Calculated properties

Within transition-state theory with Eckart tunneling on PBE0-D3(BJ)//ωB97X-D3(BJ), the gas-phase ligand-exchange reaction WCl6 + SiH(CH3)3 → WHCl5 + SiCl(CH3)3 (remark: not checked against measurements; part of the path wasn't followed, so the barrier may be higher) is found to have a log10 of the rate constant in cm³ molecule⁻¹ s⁻¹ (100 °C, high-pressure limit) of -22.0, a log10 of the rate constant in cm³ molecule⁻¹ s⁻¹ (200 °C, high-pressure limit) of -20.4, a log10 of the rate constant in cm³ molecule⁻¹ s⁻¹ (300 °C, high-pressure limit) of -19.3 and a log10 of the rate constant in cm³ molecule⁻¹ s⁻¹ (400 °C, high-pressure limit) of -18.5.

the gas-phase reaction HfCpCl3 + cyclo[NHSiH2NHSiH2] → Hf(cyclo[NSiH2NHSiH2])CpCl2 + HCl (second reactant: a molecular model of a silazane ring of two Si; surface modeled: silicon nitride) was studied in transition-state theory with Eckart tunneling on PW6B95-D3(BJ)//ωB97X-D3(BJ) (remark: not checked against measurements; a structure keeps a stray imaginary mode; a lower saddle may exist), where its log10 of the rate constant in cm³ molecule⁻¹ s⁻¹ (100 °C, high-pressure limit) equals -23.1, its log10 of the rate constant in cm³ molecule⁻¹ s⁻¹ (200 °C, high-pressure limit) equals -21.5, its log10 of the rate constant in cm³ molecule⁻¹ s⁻¹ (300 °C, high-pressure limit) equals -20.5 and its log10 of the rate constant in cm³ molecule⁻¹ s⁻¹ (400 °C, high-pressure limit) equals -19.8.

Within transition-state theory with Eckart tunneling on PW6B95-D3(BJ)//ωB97X-D3(BJ), the gas-phase abstraction Rh(acac)3 + OH → Rh(CH3C(O)CHC(CH2)O)(acac)2 + H2O (acac: acetylacetonate) (remark: not checked against measurements; overstated, as the saddle lies below the reactants) is found to have a log10 of the rate constant in cm³ molecule⁻¹ s⁻¹ (100 °C, high-pressure limit) of -11.3, a log10 of the rate constant in cm³ molecule⁻¹ s⁻¹ (200 °C, high-pressure limit) of -11.6, a log10 of the rate constant in cm³ molecule⁻¹ s⁻¹ (300 °C, high-pressure limit) of -11.8 and a log10 of the rate constant in cm³ molecule⁻¹ s⁻¹ (400 °C, high-pressure limit) of -11.9.

the protonolysis reaction SiH2Cl2(g) + (CH3)2NNH2(g) → SiHCl2NHN(CH3)2(g) + H2(g) was studied in transition-state theory with Eckart tunneling on PBE0-D3(BJ)//ωB97X-D3(BJ) (remark: the same calculation in ωB97M-V missed its lab check on rates), where its log10 of the rate constant in cm³ molecule⁻¹ s⁻¹ (100 °C, high-pressure limit) equals -32.3, its log10 of the rate constant in cm³ molecule⁻¹ s⁻¹ (200 °C, high-pressure limit) equals -28.9, its log10 of the rate constant in cm³ molecule⁻¹ s⁻¹ (300 °C, high-pressure limit) equals -26.5 and its log10 of the rate constant in cm³ molecule⁻¹ s⁻¹ (400 °C, high-pressure limit) equals -24.9.

the bimolecular gas-phase insertion step SiCl2 + TiCl4 → Ti(SiCl3)Cl3 was studied in transition-state theory with Eckart tunneling on PBE0-D3(BJ)//ωB97X-D3(BJ) (remark: the same calculation in ωB97M-V missed its lab check on rates; a lower saddle may exist; overstated, as the saddle lies below the reactants; may be far slower at low pressure), where its log10 of the rate constant in cm³ molecule⁻¹ s⁻¹ (100 °C, high-pressure limit) equals -12.4, its log10 of the rate constant in cm³ molecule⁻¹ s⁻¹ (200 °C, high-pressure limit) equals -12.8, its log10 of the rate constant in cm³ molecule⁻¹ s⁻¹ (300 °C, high-pressure limit) equals -13.0 and its log10 of the rate constant in cm³ molecule⁻¹ s⁻¹ (400 °C, high-pressure limit) equals -13.1.

the gas-phase oxidative addition Pt(CH3)2(cod) + CH3OH → PtH(CH3O)(CH3)2(cod) (cod: 1,5-cyclooctadiene) was studied in transition-state theory with Eckart tunneling on PBE0-D3(BJ)//ωB97X-D3(BJ) (remark: the same calculation in ωB97M-V missed its lab check on rates; part of the path wasn't followed, so the barrier may be higher; may be far slower at low pressure), where its log10 of the rate constant in cm³ molecule⁻¹ s⁻¹ (100 °C, high-pressure limit) equals -40.5, its log10 of the rate constant in cm³ molecule⁻¹ s⁻¹ (200 °C, high-pressure limit) equals -34.9, its log10 of the rate constant in cm³ molecule⁻¹ s⁻¹ (300 °C, high-pressure limit) equals -31.2 and its log10 of the rate constant in cm³ molecule⁻¹ s⁻¹ (400 °C, high-pressure limit) equals -28.6.

the gas-phase ligand-exchange reaction SiHCl3 + SiH2I2 → SiCl3I + SiH3I was studied in transition-state theory with Eckart tunneling on PBE0-D3(BJ)//ωB97X-D3(BJ) (remark: not checked against measurements), where its log10 of the rate constant in cm³ molecule⁻¹ s⁻¹ (100 °C, high-pressure limit) equals -39.8, its log10 of the rate constant in cm³ molecule⁻¹ s⁻¹ (200 °C, high-pressure limit) equals -34.5, its log10 of the rate constant in cm³ molecule⁻¹ s⁻¹ (300 °C, high-pressure limit) equals -31.0 and its log10 of the rate constant in cm³ molecule⁻¹ s⁻¹ (400 °C, high-pressure limit) equals -28.6.

the gas-phase protolysis MoOCl4 + (CH3)2NNH2 → MoO(CH3N(CH3)NH)Cl3 + HCl was studied in transition-state theory with Eckart tunneling on PW6B95-D3(BJ)//ωB97X-D3(BJ) (remark: the same calculation in ωB97M-V missed its lab check on rates; overstated, as the saddle lies below the reactants), where its log10 of the rate constant in cm³ molecule⁻¹ s⁻¹ (100 °C, high-pressure limit) equals -10.3, its log10 of the rate constant in cm³ molecule⁻¹ s⁻¹ (200 °C, high-pressure limit) equals -11.4, its log10 of the rate constant in cm³ molecule⁻¹ s⁻¹ (300 °C, high-pressure limit) equals -12.1 and its log10 of the rate constant in cm³ molecule⁻¹ s⁻¹ (400 °C, high-pressure limit) equals -12.6.

the gas-phase reaction between SiHCl3 and SiH3 yielding SiHCl2 and SiH3Cl by abstraction was studied in transition-state theory with Eckart tunneling on r2SCAN-D4//ωB97X-D3(BJ), where its log10 of the rate constant in cm³ molecule⁻¹ s⁻¹ (100 °C, high-pressure limit) equals -22.9, its log10 of the rate constant in cm³ molecule⁻¹ s⁻¹ (200 °C, high-pressure limit) equals -20.9, its log10 of the rate constant in cm³ molecule⁻¹ s⁻¹ (300 °C, high-pressure limit) equals -19.5 and its log10 of the rate constant in cm³ molecule⁻¹ s⁻¹ (400 °C, high-pressure limit) equals -18.5.

the gas-phase reaction HfI4 + Si(CH3)(OSiH3)3 → Hf(CH3)I3 + SiI(OSiH3)3 (second reactant: a molecular model of a methyl; surface modeled: a low-k organosilicate) was studied in transition-state theory with Eckart tunneling on ωB97M-V//ωB97X-D3(BJ) (remark: not checked against measurements; another of the model's groups binds in the highest saddle, which may lie too low), where its log10 of the rate constant in cm³ molecule⁻¹ s⁻¹ (100 °C, high-pressure limit) equals -35.4, its log10 of the rate constant in cm³ molecule⁻¹ s⁻¹ (200 °C, high-pressure limit) equals -31.4, its log10 of the rate constant in cm³ molecule⁻¹ s⁻¹ (300 °C, high-pressure limit) equals -28.8 and its log10 of the rate constant in cm³ molecule⁻¹ s⁻¹ (400 °C, high-pressure limit) equals -26.9.

the gas-phase reaction CH3C(O)OH + SiF(OSiH3)3 → HF + Si(OSiH3)3(OC(O)(CH3)) (second reactant: a molecular model of a fluoride; surface modeled: silica) was studied in transition-state theory with Eckart tunneling on PW6B95-D3(BJ)//ωB97X-D3(BJ) (remark: not checked against measurements), where its log10 of the rate constant in cm³ molecule⁻¹ s⁻¹ (100 °C, high-pressure limit) equals -23.8, its log10 of the rate constant in cm³ molecule⁻¹ s⁻¹ (200 °C, high-pressure limit) equals -22.1, its log10 of the rate constant in cm³ molecule⁻¹ s⁻¹ (300 °C, high-pressure limit) equals -21.0 and its log10 of the rate constant in cm³ molecule⁻¹ s⁻¹ (400 °C, high-pressure limit) equals -20.2.

the gas-phase insertion WH2Cp2 + SiCl2 → WH(SiHCl2)Cp2 was studied in transition-state theory with Eckart tunneling on PBE0-D3(BJ)//ωB97X-D3(BJ) (remark: the same calculation in ωB97M-V missed its lab check on rates; may be far slower at low pressure), where its log10 of the rate constant in cm³ molecule⁻¹ s⁻¹ (100 °C, high-pressure limit) equals -17.0, its log10 of the rate constant in cm³ molecule⁻¹ s⁻¹ (200 °C, high-pressure limit) equals -16.6, its log10 of the rate constant in cm³ molecule⁻¹ s⁻¹ (300 °C, high-pressure limit) equals -16.3 and its log10 of the rate constant in cm³ molecule⁻¹ s⁻¹ (400 °C, high-pressure limit) equals -16.1.

Within transition-state theory with Eckart tunneling on PBE0-D3(BJ)//ωB97X-D3(BJ), the bimolecular gas-phase O-transfer step from WOF4 + CO to WF4 + CO2 (remark: the same calculation in ωB97M-V missed its lab check on rates; part of the path wasn't followed, so the barrier may be higher; a far lower saddle may exist) is found to have a log10 of the rate constant in cm³ molecule⁻¹ s⁻¹ (100 °C, high-pressure limit) of -33.6, a log10 of the rate constant in cm³ molecule⁻¹ s⁻¹ (200 °C, high-pressure limit) of -29.4, a log10 of the rate constant in cm³ molecule⁻¹ s⁻¹ (300 °C, high-pressure limit) of -26.6 and a log10 of the rate constant in cm³ molecule⁻¹ s⁻¹ (400 °C, high-pressure limit) of -24.6.

Within transition-state theory with Eckart tunneling on r2SCAN-D4//ωB97X-D3(BJ), the gas-phase reaction SiCl(CH3)3 + Si(NH2)(OSiH3)3 → Si(CH3)3(NHSi(OSiH3)3) + HCl (second reactant: a molecular model of an amino group on oxide; surface modeled: silicon oxynitride) (remark: not checked against measurements) is found to have a log10 of the rate constant in cm³ molecule⁻¹ s⁻¹ (100 °C, high-pressure limit) of -29.5, a log10 of the rate constant in cm³ molecule⁻¹ s⁻¹ (200 °C, high-pressure limit) of -27.0, a log10 of the rate constant in cm³ molecule⁻¹ s⁻¹ (300 °C, high-pressure limit) of -25.4 and a log10 of the rate constant in cm³ molecule⁻¹ s⁻¹ (400 °C, high-pressure limit) of -24.2.

the protonolysis reaction Si(CH3)4(g) + HCl(g) → SiCl(CH3)3(g) + CH4(g) was studied in transition-state theory with Eckart tunneling on PW6B95-D3(BJ)//ωB97X-D3(BJ) (remark: the same calculation in ωB97M-V missed its lab check on rates), where its log10 of the rate constant in cm³ molecule⁻¹ s⁻¹ (100 °C, high-pressure limit) equals -33.3, its log10 of the rate constant in cm³ molecule⁻¹ s⁻¹ (200 °C, high-pressure limit) equals -28.9, its log10 of the rate constant in cm³ molecule⁻¹ s⁻¹ (300 °C, high-pressure limit) equals -26.1 and its log10 of the rate constant in cm³ molecule⁻¹ s⁻¹ (400 °C, high-pressure limit) equals -24.0.

Within transition-state theory with Eckart tunneling on ωB97M-V//ωB97X-D3(BJ), the gas-phase reaction HfCpCl3 + Si(OCH3)(OSiH3)3 → Hf(OSi(OSiH3)3)CpCl2 + CH3Cl (second reactant: a molecular model of a methoxy group; surface modeled: silica) (remark: not checked against measurements) is found to have a log10 of the rate constant in cm³ molecule⁻¹ s⁻¹ (100 °C, high-pressure limit) of -43.1, a log10 of the rate constant in cm³ molecule⁻¹ s⁻¹ (200 °C, high-pressure limit) of -37.8, a log10 of the rate constant in cm³ molecule⁻¹ s⁻¹ (300 °C, high-pressure limit) of -34.2 and a log10 of the rate constant in cm³ molecule⁻¹ s⁻¹ (400 °C, high-pressure limit) of -31.7.